DFT results

SrBi2Al2O7 (R32), substitutional Si on the Al site, 1 in 8 by r2SCAN (remark: doubtful) -> net spin magnetic moment per cell 1 Bohr magnetons
wurtzite AlN (P63mc), Cr substituting for Al, 1 in 36 by r2SCAN -> net spin magnetic moment per cell 3 Bohr magnetons, maximum local spin moment 2.473 Bohr magnetons